First-principles data

Formula, System, Theory, Remark, Result
"2,2,6,6-tetramethyl-3,5-heptanedione (enol) adsorbed on bare Mo(110)", "undissociated, 0.65 molecules/nm²", r2SCAN+rVV10, this method missed its lab check, adsorption energy (negative if bound) -3.16 eV
fluorinated m-HfO2(-111) (18.3 F/nm²) with adsorbed NbCl5, "undissociated, 0.76 molecules/nm²", rev-vdW-DF2//r2SCAN+rVV10, "not checked against measurements; partly dissociated, with a bond stretched by over 18%; the surface is metastable, as it has a lower form; a bond of the surface opens", adsorption energy (negative if bound) -1.01 eV
SiF3CH3_ads on ruthenium (0001), -, rev-vdW-DF2, this method missed its lab check, "adsorption energy (negative if bound) -0.29 eV; formation energy (against CH4(g), SiH4(g), HF(g) and H2(g)) -4.16 eV"
SnMe4 adsorbed on α-cristobalite SiO2(101) with 4.9 single silanols per nm², "undissociated, 0.61 molecules/nm²", r2SCAN+rVV10, this method missed its lab check, adsorption energy (negative if bound) -0.50 eV
atomic Cl adsorbed on bare bixbyite Y2O3(111), at an adsorbate coverage of 0.52 per square nanometre, rev-vdW-DF2//r2SCAN+rVV10, "not checked against measurements; the gap nearly closes, so it's sensitive to the cell and method", adsorption energy (negative if bound) -2.68 eV; adsorption energy (against half a free Cl2 molecule) -1.27 eV
"SiHBr3–MoSi2(110) adsorption system (tetragonal substrate, molybdenum/silicon surface termination)", -, RPBE//rev-vdW-DF2, the same calculation in rev-vdW-DF2 missed its lab check, "adsorption energy (negative if bound) -0.92 eV; formation energy (against HBr(g), SiH4(g) and H2(g)) -2.98 eV"
SiI3CH2CHCH2 adsorbed on Si-terminated MnP-type RhSi(011) (axes b < a < c), -, r2SCAN+rVV10//rev-vdW-DF2, the same calculation in rev-vdW-DF2 missed its lab check, "adsorption energy (negative if bound) -1.65 eV; formation energy (against CH4(g), SiH4(g), HI(g) and H2(g)) -0.57 eV"
CO on Si(110) terminated by one H atom per surface Si atom, "undissociated, 0.80 molecules/nm²", HSE06-D3//r2SCAN+rVV10, not checked against measurements, adsorption energy (negative if bound) -0.12 eV
"AlEt3 adsorbed on fluorinated α-Al2O3(0001), with 15.3 bridging F per nm²", "undissociated, 0.73 molecules/nm²", HSE06-D3//r2SCAN+rVV10, "not checked against measurements; counts from the monomer, though the vapour can be largely dimers", adsorption energy (negative if bound) -0.69 eV
Ir(EtCp)(cod) adsorbed on Ir(211), "cod: 1,5-cyclooctadiene", optB88-vdW//rev-vdW-DF2, the same calculation in rev-vdW-DF2 missed its lab check, "adsorption energy (negative if bound) -4.16 eV; formation energy (against Ir(s), CH4(g) and H2(g)) 11.21 eV"
hexafluorobutadiene adsorbed on bare Cu2O(111), "undissociated, 0.81 molecules/nm²", ωB97M-V//r2SCAN+rVV10, "not checked against measurements; the surface is metastable, as it has a lower form; a bond of the surface opens", adsorption energy (negative if bound) -2.18 eV
SiH3(NMe2) adsorbed on bare hexagonal La2O3(0001), "undissociated, 0.83 molecules/nm²", RPBE-D3//r2SCAN+rVV10, not checked against measurements, adsorption energy (negative if bound) -0.84 eV
MeOH adsorbed on bare monoclinic WO3(001), "undissociated, 0.92 molecules/nm²", HSE06-D3//r2SCAN+rVV10, -, adsorption energy (negative if bound) -1.11 eV
"butanal adsorbed on hydroxylated anatase TiO2(001), with 4.7 terminal OH per nm²", "undissociated, 0.78 molecules/nm²", HSE06-D3//r2SCAN+rVV10, "not checked against measurements; the real surface's reconstruction is left out; at best metastable, as a reacted form is lower in r2SCAN+rVV10; a bond of the surface opens", adsorption energy (negative if bound) -0.83 eV
atomic O adsorbed on β-Si3N4(0001) with 6.0 NH2 and 6.0 NH per nm², at an adsorbate coverage of 0.67 per square nanometre, r2SCAN+rVV10, "not checked against measurements; at best metastable, as a reacted form is lower in r2SCAN+rVV10", adsorption energy (negative if bound) -2.35 eV; adsorption energy (against half a free O2 molecule) 0.49 eV
NH3_ads on tungsten (110), -, r2SCAN+rVV10//rev-vdW-DF2, the same calculation in rev-vdW-DF2 missed its lab check, adsorption energy (negative if bound) -1.33 eV